First-principles data

| Formula | Space group | System | Theory | Remark | Result |
|---|---|---|---|---|---|
| (001) monoclinic FeTeO3F surface | P2_1/c | 6.2 Å slab | r2SCAN | not the ground state | E_vac − E_VBM 5.56 eV |
| (100) tetragonal Cu3Pd surface | I4/mmm | 9.2 Å slab | MEAM (force field) | - | surface energy σ 1.51 J/m2 |
| rhombohedral ZnHgMg2S4 | R3m | - | r2SCAN+rVV10 | - | formation energy -1.13 eV atom⁻¹ |
| triclinic CdCu2GeSSe3 | P1 | Hg-for-Cd substitution (HgCd), 1/5 substitution | PET-OMAD-S (machine-learned potential) | - | substitution energy E_sub 0.71 eV |
| monoclinic Zn8Ag2Au3Cu | Pm | - | PET-OMat-S (machine-learned potential) | - | formation energy -0.14 eV atom⁻¹ |
| α-nickel molybdate | - | Al-for-Ni substitution (AlNi) (site 1 of 2), 1/4 substitution | PBEsol+DMFT | - | largest paramagnetic-state d-shell local moment at long times 1.837 Bohr magnetons; max. instantaneous d moment 1.894 Bohr magnetons |
| (10-10) hexagonal Bi2GaHf6 surface | P-62m | 19.7 Å slab | LDA | - | DOS near EF (about ±0.2 eV) 0.737 states/eV per atom |
| Ti4Mo | P21/m | (001) surface, 8.0 Å film | r2SCAN | - | surface energy σ 1.73 J/m2 |
| rhombohedral zinc silicon nitride (ZnSiN2) | R3m | neutral antisite Si on the Zn sublattice (SiZn), 28-atom simulation cell, with respect to the elemental phases | HSE06+D3(BJ) | doubtful: it includes the strain energy of another functional's geometry | formation energy -0.86 eV |
| YTi2Ir2 | I4/mmm | (100) surface, 4.2 Å film | r2SCAN+SOC | - | surface energy σ 1.82 J/m2 |
| Ag2PbMnCl6 | R-3 | - | PET-OMat-S (machine-learned potential) | - | mean atomic volume 26.7 Å3/atom |
| NaCl-type indium(III) arsenide | - | Hg-for-In substitution (HgIn), 1/16 substitution | PBEsol | - | DOS near EF (about ±0.4 eV) 0.532 states/eV per atom |
| Ta3Nb5 | Im-3m | - | PBEsol | - | formation energy 0.00 eV atom⁻¹ |
| (100) orthorhombic BeCsF3 surface | P2_12_12_1 | 9.6 Å slab | PBEsol | - | calculated VBM–CBM gap 6.06 eV |
| (10-11) rhombohedral W3Ta2 surface | R-3m | 15.0 Å slab | r2SCAN+SOC | - | workfunction 3.57 eV |
| (0001) trigonal Co2Si3 surface | P-3m1 | 18.5 Å slab | r2SCAN | - | ⟨dNN⟩ 2.273 Å; slab thickness between the outermost nuclei 17.13 Å; min. internuclear distance 2.216 Å |